DFT results

Q: What does DFT-r2SCAN give for AlZr3S (space group Cmcm)?
A: The lattice constant a is 3.524 Å, the lattice constant b is 12.15 Å and the lattice constant c is 9.426 Å.